First-principles data

crystal  symmetry  system  method  remark  result
gas-phase conversion of Si(OCH$_{3}$)$_{4}$ to SiI(OCH$_{3}$)$_{3}$ via protonolysis by HI with release of CH$_{3}$OH  -  -  ωB97X-D3(BJ)  -  S(products) − S(reactants) at 298 K and 1 bar 17.0 J/(mol K); change in zero-point energy on reaction 11.3 kJ mol⁻¹
MgZn$_{7}$Se$_{8}$  F$\bar{4}$3m, no. 216  O interstitial (O$_\text{i}$), atomically ordered alloy, each species in equilibrium with its pure elemental phase  r²SCAN with HSE06 band edges  a lower state may be missing; not checked against measurements  defect formation enthalpy with the Fermi energy at midgap -0.22 eV; most stable charge state with the Fermi level at midgap 0.00 e
HZO  Pc, no. 7  substitutional Sc impurity at the Hf site adjacent to a substitutional La impurity at the Hf site (ScHf–LaHf), polar orthorhombic phase, Hf and Zr in alternate (001) planes, charge -1, spin 1/2, about C1 symmetry, nucleus: Zr with 7 O at 2.03 to 2.30 Å, 3.96 Å from the atom with the most spin  HSE06  this charge is never the stable one  atomic f spin population ρ$_{f}$ (PAW sphere) 0.001 electrons
hafnium nitride  Fm$\bar{3}$m, no. 225  vacancy-assisted vanadium migration, substitutional on the Hf site, paired with V_Hf  RPBE on r²SCAN geometries  -  magnetic moment of V at the transition state 0 μB
clean α-Al$_{2}$O$_{3}$(0001) surface  -  reaction SiH3* → SiH2* + H* (further dissociation; following SiH3(NiPr2) → SiH3* + NiPr2*; the grafted Si is bonded to one O of the surface), in-plane supercell area 1.37 nm²  r²SCAN+rVV10  -  Bader charge on the reacting O atom in the transition state -1.69 e; Bader charge on the reacting Al atom in the transition state 2.55 e; Bader charge on the reacting Si atom in the transition state 2.92 e; Bader charge on the reacting H atom in the transition state -0.77 e
gaseous Hf(NMe2)3(NSi2H6)⁻  -  doublet, anion of: tris(dimethylamido)(disilylamido)hafnium  ωB97X-D3(BJ)  the ion is at best metastable  ZPVE 8.145 eV
In-Ga-Zn oxide (amorphous, 4:1:1 metal atomic ratio)  -  In atom (bonded to 6 O; 2.79 Å from the defect) at interstitial H (charge +1; as a hydroxyl; nearest metals Ga at 2.6 Å, In at 2.6 Å, In at 2.8 Å, In at 3.0 Å and In at 3.3 Å)  r2SCAN  not checked against measurements; a learned potential made the glass; the structure isn't a minimum in HSE06; includes a lasting rearrangement of the glass; without the cell's charged background, about 0.2 eV higher per unit of positive charge; with the core hole its sign may differ  In 1s binding energy shift in the initial-state approximation, relative to the In mean in the pristine film 0.10 eV; In 1s binding energy shift in the initial-state approximation, relative to the same atom without the defect 0.11 eV
amorphous Ga-Zn-O with Ga:Zn = 5:1  -  Ga atom (bonded to 4 O; 2.89 Å from the defect) at interstitial H (charge -1; as a hydroxyl; nearest metals Ga at 2.4 Å, Ga at 2.5 Å, Ga at 2.5 Å, Ga at 2.7 Å and Ga at 2.9 Å)  HSE06 on r²SCAN geometries  such values missed their lab check; a learned potential made the glass; metals trap two of the electrons; includes a lasting rearrangement of the glass  C_Q (e²qQ/h) of ⁷¹Ga 12.7 MHz
ZnO (hexagonal, P63mc) with 6.25% P occupancy on the Zn site (2.6×10²¹ cm⁻³)  -  periodic neutral dopants, r2SCAN lattice of the undoped material, dopant site symmetry m, SOC not included  TASK on r²SCAN geometries  not checked against measurements  height of the Fermi level above the conduction band bottom in the undoped crystal with the same free-electron density and a uniform neutralising background 1.741 eV
amorphous In-Zn oxide (In:Zn = 2:1)  -  O atom (bonded to 2 In and 2 Zn; 3.54 Å from the defect) (the lower in coupling of 2 such) at an O vacancy holding two H (charge +2; as one H on metal and a hydroxyl; the missing O was bonded to 4 In; nearest metals In at 2.1 Å, In at 2.3 Å, In at 2.3 Å, In at 2.7 Å and Zn at 3.7 Å)  HSE06 on r²SCAN geometries  such values missed their lab check; a learned potential made the glass  electric quadrupole coupling constant C_Q of the O-17 nucleus -2.19 MHz
the reaction N2H4* → NH2NH* + H* on Mo(321) precovered with 10.8 F per nm²  -  1.11 nm² cell  harmonic transition-state theory on r²SCAN+rVV10//rev-vdW-DF2  the same calculation in rev-vdW-DF2 missed its lab check on clean surfaces' barriers  common logarithm of the rate constant of the back reaction in s⁻¹ per site, at 300 °C and unit coverages 2.7
amorphous InGaZnO4 (cooled at 3 K/ps)  -  Zn atom (bonded to 5 O and 1 H; to 4 O without the defect; 2.05 Å from the defect) at an O vacancy holding two H (charge 0; as two H on metals; the missing O was bonded to 2 In and 2 Zn; nearest metals In at 2.0 Å, Zn at 2.0 Å, Zn at 2.2 Å, In at 2.7 Å and Ga at 3.3 Å)  r2SCAN  not checked against measurements; a learned potential made the glass; with the core hole its sign may differ  Zn 1s binding energy shift in the initial-state approximation, relative to the Zn mean in the pristine film 0.07 eV; Zn 1s binding energy shift in the initial-state approximation, relative to the same atom without the defect 0.12 eV